Calculated properties

Q: What does SOGGA give for MgSc4Al5 (P4/mmm, #123)?
A: The density of electronic states g(E) within roughly 0.2 eV on either side of the Fermi level is 0.576 states/eV per atom.

Q: What does HSEsol give for NiCu(100) surface (Pnma, #62) (3.5 Å thick layer)?
A: The density of electronic states g(E) within roughly 0.2 eV on either side of the Fermi level is 0.227 states/eV per atom, the degree of spin polarisation around EF is -16.77 % and the maximum site-projected spin moment is 0.928 Bohr magnetons.